DFT results

According to rev-vdW-DF2, TiMo3Se6Te2 [Cm] has a formation energy of -0.62 eV/atom.
According to PET-OMat-S (machine-learned potential), orthorhombic Ti2Ga [Cmcm, #63] (sheared by +3% between the [001] and [100] axes) has an energy relative to the unstrained cell of 2.954 meV/atom and a shear stress of 1.950 GPa.
At the r2SCAN level, monoclinic CaGaP2O8 [C2/m, #12] (same cell size and shape as BaGaP2O8) shows a density of states within about 0.4 eV of the Fermi level of 0.674 states/eV per atom.
According to PET-MAD-S 1.6 (machine-learned potential), Zr4AlCdC2 [P-6m2] has a bulk modulus of 110 GPa.